With r2SCAN molecular dynamics, we obtain for the recoil ejection of O from the surface of clean (110) face of rutile TiO2 (O recoil at polar 50° from the outward normal, random open azimuth, O outermost with 2 bonds to surface Ti atoms, 1.15 nm² slab cell, 0 K) (remark: not checked against measurements) an est. post-escape outward K.E. of O (recoil energy 11.1 eV) of 0.14 eV, an est. post-escape outward K.E. of O (recoil energy 13.25 eV) of 1.00 eV and an est. post-escape outward K.E. of O (recoil energy 18.27 eV) of 3.08 eV.

With r2SCAN molecular dynamics, we obtain for the recoil ejection of O from the surface of adsorbate-free ZnO(10-10) (wurtzite) (O recoil at polar 25° from the outward normal, random open azimuth, O outermost with 3 bonds to surface Zn atoms, 1.34 nm² slab cell, 0 K) (remark: not checked against measurements) an est. post-escape outward K.E. of O (recoil energy 7.89 eV) of 0.18 eV, an est. post-escape outward K.E. of O (recoil energy 8.324 eV) of 0.50 eV and an est. post-escape outward K.E. of O (recoil energy 9.986 eV) of 1.99 eV.

Calculations on the recoil ejection of O from the surface of pristine (110) facet of RuO2 (PKA: outermost O with 2 O–Ru bonds to the surface, direction: outward normal, cell: 1.18 nm², temperature: 0 K) with r2SCAN molecular dynamics (remark: not checked against measurements; r2SCAN probably overstates the slab's magnetism) yield an est. post-escape outward K.E. of O (recoil energy 6.021 eV) of 0.23 eV and an est. post-escape outward K.E. of O (recoil energy 8.148 eV) of 2.39 eV.

Calculations on the recoil ejection of O from the surface of Ir(111), with a quarter layer of O in fcc hollows (2×2) (kick along the outward normal to the O atom, which has 3 O-Ir bonds to the surface and is outermost, 1.02 nm² cell at 0 K) with r2SCAN molecular dynamics (remark: not checked against measurements) yield an est. post-escape outward K.E. of O (recoil energy 4.96 eV) of 0.13 eV and an est. post-escape outward K.E. of O (recoil energy 7.01 eV) of 2.19 eV.